Calculated properties

formula, case, functional, remark, adsorbate binding energy E_b (more negative = stronger binding) [eV]
SiH₃Cl on amorphous SiO₂ with 4.1 OH/nm², "undissociated, 0.69 molecules/nm²", rev-vdW-DF2//r2SCAN+rVV10, "the same calculation in r2SCAN+rVV10 missed its lab check; one small patch, and a learned potential made the glass; the surface is metastable, as it has a lower form", -0.52